Calculated properties

According to PBE0-D3(BJ)//ωB97X-D3(BJ), electron-impact cracking of PClBr<sub>2</sub> gas to PBr<sub>2</sub>⁺ + Cl + 2e⁻ (remark: not checked against measurements) has a reaction threshold energy from thermochemistry at 0 K of 11.67 eV.